Computed values

## β-RbSmMo2O8, Vac_{Rb}
r²SCAN with HSE06 band edges results
remark: further charges may be stable
unpaired electrons (charge 0): 1
unpaired electrons (charge -1): 0.00

## cubic ordered GaSb0.75As0.25 (P-43m), neutral Vac_{Sb}, under antimony-rich conditions
r²SCAN+rVV10 results
unrelaxed formation energy: 3.54 eV

## hexagonal Rb2ThF6 (P-62m), Ba_{Rb}
r²SCAN with HSE06 band edges results
remark: further charges may be stable
emission width at 300 K (hole capture at charge 0): 0.73 eV

## X2-yttrium monosilicate (C2/c), N_{O}, 8f site at (0.09, 0.5, 0.14)
r²SCAN with HSE06 band edges results
unpaired electrons (charge +3): 2
unpaired electrons (charge +2): 1
unpaired electrons (charge +1): 0.00
unpaired electrons (charge 0): 1
unpaired electrons (charge -1): 0.00

## α-copper indium diselenide, dilute Mn impurity
r2SCAN results
remark: it replaces In; with a chemical potential of -1.78 eV for the replaced atom
heat of solution from its element: -1.85 eV

## HfZrO4 (P-1), Hf vacancy, in the growth that favours it most
r²SCAN with HSE06 band edges results
remark: further charges may be stable
formation energy with Fermi level in mid gap: 3.25 eV

## Cd2Si2AsP3 (C2), (11-1) surface, ending in P over Cd, from the bulk band edges
HSE06 results
ionization energy: 5.6 eV

## ZnGe0.125Sn0.875As2 (I-42d), statistically disordered mixed crystal
r²SCAN+rVV10 results
mixing energy: 3.3 meV/atom
interaction parameter: 0.121 eV per shared site
density: 5.53 g/cm³
volume above Vegard's law: 0.0 %

## monoclinic tin selenohypodiphosphate (P21/c), Vac_{P}, defect formation energy minimized over growth conditions
r²SCAN+rVV10 with HSE06 band edges results
remark: further charges may be stable
formation energy with Fermi level at valence band top (charge +3): 1.20 eV
formation energy with Fermi level at valence band top (charge +2): 1.08 eV
formation energy with Fermi level at valence band top (charge +1): 0.80 eV
formation energy with Fermi level at valence band top (charge -1): 2.40 eV

## half-Heusler TiFeSb, (110) surface plane, outermost layer TiFeSb, subsurface TiFeSb
r2SCAN results
moment within spheres of topmost atoms (Ti): 1.05 μB
moment within spheres of topmost atoms (Fe): 2.73 μB

## tetragonal MnRuO4 (I41md)
r2SCAN results
energy of formation: -1.6 eV/atom

## monoclinic C5H3CoN8NaO2 (C2/c)
r²SCAN+rVV10 results
exfoliation energy: 15.8 meV/Å²
exfoliation energy: 13 meV/atom
layer ionisation energy: 5.21 eV
layer electron affinity: 3.74 eV